First-principles data

Crystal  System  Theory  Remark  Reactive adsorption energy from the gas (negative if exothermic) [eV]
AlEt3 adsorbed on GaN(0001), with OH on three in four of the top Ga atoms and H2O on the rest  coverage 0.95 per nm², reacted: split into AlC4H11O (with OH from the surface, on O) and C2H5 (on Ga), 1 Al-C bond opened  rev-vdW-DF2//r²SCAN+rVV10  not checked against measurements; the slab has an unscreened polarization field; counts from the monomer, though the vapour can be largely dimers; the surface is metastable, as it has a lower form; other products may be lower  -1.59